Computed values

AlMg (Fd-3m) / EAM (force field) / relative energy vs. R-3m ordering: 0.235 meV/atom
NaBiSe2 (P4/mmm) / r2SCAN (remark: doubtful: it includes the strain energy of another functional's geometry) / relative energy vs. R-3m ordering: 113.6 meV/atom